DFT results

When trigonal tantalum hafnium vanadium carbide Ta2Hf3VC3 (#156) is calculated with r²SCAN+D3(BJ), the calculated VBM–CBM gap is 0.00 eV.
We ran DSH on orthorhombic sodium silver arsenide Na2AgAs (#63) (same cell size and shape as Na2AgSb) and found that its calculated VBM–CBM gap is 1.07 eV.